G0W0@ωB97X-D3(BJ)//ωB97X-D3(BJ) run on gaseous CF3OO, name: trifluoromethylperoxyl radical (remark: not checked against measurements) finished: binding energy of the occupied level numbered 7 from the HOMO, degenerate sets counted once = 17.8 eV, binding energy of the occupied level numbered 8 from the HOMO, degenerate sets counted once = 18.3 eV, binding energy of the occupied level numbered 9 from the HOMO, degenerate sets counted once = 18.6 eV, binding energy of the occupied level numbered 10 from the HOMO, degenerate sets counted once = 21.4 eV, binding energy of the occupied level numbered 11 from the HOMO, degenerate sets counted once = 21.9 eV, binding energy of the occupied level numbered 12 from the HOMO, degenerate sets counted once = 24.3 eV